Simulation summary

With LAK on r2SCAN geometries, we obtain for 3C-SiC (F-43m) with N on 0.926% of the C sites (4.5×10²⁰ cm⁻³) (periodic array of neutral dopants, at the undoped r2SCAN lattice, no spin-orbit coupling) (remark: the same calculation in HSE06 missed its lab check) a theoretical ΔEg (undoped host, same electron density, jellium background) of -0.015 eV, a conductivity effective mass of the undoped host with an equal electron concentration in jellium of 0.336 mₑ and an unscreened plasma frequency of the undoped host with the same number of electrons in a jellium background of 1.36 eV.